DFT results

r2SCAN+rVV10 gives In31OsP32 [P-43m] a cell volume per atom of 25.3 Å³ per atom.
r2SCAN predicts that perovskite-type CdO3V has a calculated band gap Eg of 0.00 eV.
r2SCAN predicts that a (010) slab of In2Sb4SnZn [Pc] (remark: on (010), next to In and Sb) has a r2SCAN energy of H2 fragments coadsorbed on neighboring sites of 0.54 eV.
HSE06 predicts that BeCdP4Sn2 [I-42m] has a cell volume per atom of 22.3 Å³ per atom.
r2SCAN+rVV10 predicts that BaB2S4 [Cc] has an incompressibility of 36 GPa.
r2SCAN gives the (11-20) surface of ZnAl10O16 [R3m] an E_surf of 1.88 J m-2.
r2SCAN gives a neutral vacant S site in NaNbS6 [Cc] a net moment change per monovacancy (ΔM_vac) of 0.00 μ_B.
r2SCAN+rVV10 predicts that chalcopyrite LiInS2 [I-42d] has a rigidity modulus of 17 GPa and a Young modulus of 46 GPa.